{"formula": "hexafluoroacetylacetone (enol) adsorbed on bare Ni(111)", "case": "molecularly adsorbed at 1.20 per nm²", "xc": "r²SCAN+rVV10", "surface deformation energy [eV]": 0.22, "E_def(adsorbate) [eV]": 2.32, "E_int between the deformed adsorbate and surface [eV]": -4.57, "E_c^nl contribution to E_ads [eV]": -0.87}